First-principles data

Crystal  Symmetry  Case  Method  Remark  Result
CaMg2Cu2  I4/mmm  neutral Ca-on-Cu antisite, 25-atom cell  r2SCAN+D3(BJ)  -  electronic density of states near the Fermi level (within about 0.4 eV) 0.486 states/eV per atom
Ti3Sn  No. 221  gold atom occupying a tin lattice site, 1 in every 8 substituted  HSE06 hybrid DFT  -  electronic density of states near the Fermi level (within about 0.4 eV) 0.913 states/eV per atom
PdAuCu2Sn2  Imma  -  DFT (PBEsol)  doubtful  electronic density of states near the Fermi level (within about 0.4 eV) 0.348 states/eV per atom
NiCd3  No. 221  gold atom occupying a cadmium lattice site, with 16.7% gold  revTPSS  -  electronic density of states near the Fermi level (within about 0.4 eV) 0.469 states/eV per atom
Nb3W6Ta2Mo  Immm  -  r2SCAN meta-GGA  -  electronic density of states near the Fermi level (within about 0.4 eV) 0.577 states/eV per atom; G_Hill 94.48 GPa; polycrystalline Young's modulus (Hill) 252.7 GPa; mixing energy relative to NbW2Mo and NbW2Ta in the Immm structure -6.125 meV per atom; ν_VRH 0.337; longitudinal wave velocity of the polycrystalline aggregate 5.004 km s⁻¹
Ti2CoNi2Si4  No. 156  neutral nickel-on-cobalt antisite, cell size N_atoms = 36  r2SCAN meta-GGA  -  electronic density of states near the Fermi level (within about 0.4 eV) 0.257 states/eV per atom
SrAgVTe3  P21/m  -  r2SCAN meta-GGA  -  electronic density of states near the Fermi level (within about 0.4 eV) 0.502 states/eV per atom; electron spin polarization in an energy window around EF 76.12 %; maximum local spin moment 2.419 μB
θ-TaN  -  chromium atom occupying a tantalum lattice site, 1 in every 18 substituted  DFT (PBEsol)  -  electronic density of states near the Fermi level (within about 0.4 eV) 0.166 states/eV per atom
Zr2Ru3PdSi3  No. 38  neutral missing silicon atom (next to 1 Pd, 6 Ru and 2 Zr), cell size N_atoms = 36  r2SCAN meta-GGA  -  electronic density of states near the Fermi level (within about 0.4 eV) 0.519 states/eV per atom
Mg2HfPd9  No. 123  neutral palladium-on-magnesium antisite, cell size N_atoms = 48  r2SCAN meta-GGA  -  electronic density of states near the Fermi level (within about 0.4 eV) 0.732 states/eV per atom
FeSn2  I4/mcm  Ir substituting for Fe, 1 in 8  r2SCAN+rVV10  not the ground state  electronic density of states near the Fermi level (within about 0.4 eV) 0.451 states/eV per atom; electron spin polarization in an energy window around EF -16.78 %; M_tot per cell 15.11 μB; maximum local spin moment 2.572 μB
CaC6  No. 194  boron atom occupying a carbon lattice site, with 8.33% boron  r2SCAN meta-GGA  -  electronic density of states near the Fermi level (within about 0.4 eV) 0.197 states/eV per atom
YRhPt  No. 12  silver atom occupying a rhodium lattice site, 1 in every 12 substituted  DFT (PBEsol)  -  electronic density of states near the Fermi level (within about 0.4 eV) 0.743 states/eV per atom
ThIrAl  No. 157  -  DFT-LDA  -  electronic density of states near the Fermi level (within about 0.4 eV) 0.637 states/eV per atom
Sc6SeS5  No. 12  oxygen atom occupying a sulfur lattice site (site 2 of 3), 1 in every 20 substituted  HSE06 hybrid DFT  doubtful: the cell isn't fully relaxed  electronic density of states near the Fermi level (within about 0.4 eV) 0.238 states/eV per atom
Hf3Ti7Ga3Sb3  P-62m  In substituting for Sb, 1 in 6  WC  -  electronic density of states near the Fermi level (within about 0.4 eV) 0.787 states/eV per atom
HfZrTiNi4As4  No. 6  -  WC  doubtful: the average over energy may be far from the value at the Fermi level itself, and can even change the other way  electronic density of states near the Fermi level (within about 0.4 eV) 0.419 states/eV per atom
Y4Zn3Al  No. 47  -  MS1  -  electronic density of states near the Fermi level (within about 0.4 eV) 0.715 states/eV per atom
Cu2InO4  No. 88  -  r2SCAN+rVV10  -  electronic density of states near the Fermi level (within about 0.4 eV) 0.267 states/eV per atom; electron spin polarization in an energy window around EF 84.67 %; maximum local spin moment 0.332 μB
TaNi3  No. 223  neutral missing nickel atom, cell size N_atoms = 32  DFT (PBEsol)  -  electronic density of states near the Fermi level (within about 0.4 eV) 0.852 states/eV per atom
AuNiSb  No. 216  platinum atom occupying a gold lattice site, 1 in every 8 substituted  SCAN+rVV10  doubtful: the cell isn't fully relaxed  electronic density of states near the Fermi level (within about 0.4 eV) 0.529 states/eV per atom
Y4CTe2  No. 2  silicon atom occupying a carbon lattice site, 1 in every 5 substituted  r2SCAN meta-GGA  -  electronic density of states near the Fermi level (within about 0.4 eV) 0.585 states/eV per atom
TaMoS3Te  No. 6  chlorine atom occupying a sulfur lattice site (site 1 of 6), 1 in every 12 substituted  r2SCAN+D3(BJ)  -  electronic density of states near the Fermi level (within about 0.4 eV) 0.423 states/eV per atom
pyrite-type PdSe2  -  -  optB88-vdW  -  electronic density of states near the Fermi level (within about 0.4 eV) 0.611 states/eV per atom
TiIrGa5  No. 123  silicon atom occupying a gallium lattice site (11-fold site), with 5% silicon  r2SCAN+D3(BJ)-ATM+SOC  -  electronic density of states near the Fermi level (within about 0.4 eV) 0.424 states/eV per atom
Pd4GeSe8  No. 119  neutral germanium-on-selenium antisite (3-fold site), cell size N_atoms = 26  optB88-vdW  -  electronic density of states near the Fermi level (within about 0.4 eV) 0.480 states/eV per atom
L21 CrCo2Ga  -  molybdenum atom occupying a chromium lattice site, 1 in every 8 substituted  r2SCAN meta-GGA  -  electronic density of states near the Fermi level (within about 0.4 eV) 0.684 states/eV per atom; electron spin polarization in an energy window around EF 63.14 %; M_tot per cell 24.41 μB; maximum local spin moment 1.859 μB
Ti3Rh2NiGaAl2  No. 38  -  TM  doubtful: the average over energy may be far from the value at the Fermi level itself, and can even change the other way  electronic density of states near the Fermi level (within about 0.4 eV) 0.529 states/eV per atom
Au12InSb3  Fmm2  -  HSE03  -  electronic density of states near the Fermi level (within about 0.4 eV) 0.261 states/eV per atom
Zr5Ti3N8  No. 123  phosphorus atom occupying a nitrogen lattice site (site 2 of 5), with 6.25% phosphorus  r2SCAN+SOC  -  electronic density of states near the Fermi level (within about 0.4 eV) 0.390 states/eV per atom
CoNiW2P4  No. 164  neutral missing tungsten atom, cell size N_atoms = 32  HISS  -  electronic density of states near the Fermi level (within about 0.4 eV) 0.192 states/eV per atom
LaRh2CoGa4  No. 166  neutral gallium-on-lanthanum antisite, cell size N_atoms = 32  HSE06 hybrid DFT  -  electronic density of states near the Fermi level (within about 0.4 eV) 0.367 states/eV per atom